First-principles data

DFT-r2SCAN run on Hf₂Zr₂O (C2/m) finished: computed band gap = 0.00 eV
DFT-r2SCAN run on YAlS₃ (Ama2) finished: density = 2.66 g/cm³, energy above competing phases = 38 meV/atom, cohesive energy = 5.12 eV/atom
DFT (LDA) run on GaSn₂Bi (I4̄2d) finished: volume = 32.4 Å³ per atom
r2SCAN+rVV10 run on AgCdInSe3 (Cm), (100) surface (remark: may be polar) finished: surface energy = 0.52 J/m²